Computed values

Calculations on trigonal Ga6Se5S (space group P3m1, No. 156) with HSE06+D3(BJ) yield a theoretical largest E_g near the Fermi energy of 1.914 eV and a theoretical HOMO-LUMO gap of 1.914 eV.
With r2SCAN+D3(BJ), we obtain for orthorhombic ordered Ba0.5Sr0.5O2 (space group Cmmm, No. 65) a BaO2–SrO2 mixing energy (I4/mmm endmembers as reference) of 34.09 meV per atom.
Calculations on Cu substituting for Ni in NiAl7 (space group Fm-3m) (1 in 4) with DFT-HSE06 yield a ΔE_sub of 0.61 eV.
Calculations on Co substituting for Fe in TiFeO4 (space group I-4m2) (1 in 5) with DFT-r2SCAN yield a density of states N(E) averaged over approximately E_F ± 0.4 eV of 0.150 states/eV per atom, a spin polarization around the Fermi energy of 66.23 %, a net spin magnetization integrated over the cell of 15 Bohr magnetons and a maximum local spin moment of 3.211 Bohr magnetons.
Calculations on orthorhombic Hf5ScAu8 (space group Amm2, No. 38) with DFT-r2SCAN yield an atomic volume of 18.9 Å3/atom.
Calculations on ScAgTe2 (space group P-421m) with DFT-HSE06 yield a theoretical bandgap energy of 1.02 eV.
Calculations on substitutional Ge on the P site (site 1 of 7) in monoclinic ordered Ga0.875Al0.125P0.875As0.125 (space group Cm, No. 8) (substitution level 1/14) with DFT-PBEsol (remark: doubtful) yield a net spin magnetization integrated over the cell of 0.332 Bohr magnetons and a maximum local spin moment of 0.062 Bohr magnetons.
Calculations on the (11-20) facet of trigonal ordered Rb0.5K2.5As (space group P3m1, No. 156) (t_film = 11.5 Å) with DFT-r2SCAN yield an average nearest-neighbour interatomic distance of 3.335 angstrom, a slab thickness between the outermost nuclei of 10.46 angstrom and a closest atom–atom distance of 3.187 angstrom.